DFT results

* ScTiS$_{3}$ (C2/m, no. 12): DFT-r2SCAN distance between the nearest titanium and sulfur atoms 2.42 angstrom, distance between the nearest scandium and sulfur atoms 2.55 angstrom
* Ni$_{9}$IrZn$_{2}$ (P4/mmm, no. 123): DFT-r2SCAN distance between the nearest nickel and zinc atoms 2.48 angstrom, minimum Ni–Ni interatomic distance 2.50 angstrom, distance between the nearest nickel and iridium atoms 2.52 angstrom
* NbFePt$_{6}$ (P4/mmm, no. 123): DFT-r2SCAN distance between the nearest niobium and platinum atoms 2.77 angstrom, minimum Pt–Pt interatomic distance 2.77 angstrom, distance between the nearest iron and platinum atoms 2.78 angstrom
* ScRuZn$_{4}$ (F$\bar{4}$3m, no. 216): DFT-r2SCAN minimum Zn–Zn interatomic distance 2.46 angstrom, distance between the nearest ruthenium and zinc atoms 2.90 angstrom, distance between the nearest scandium and zinc atoms 2.91 angstrom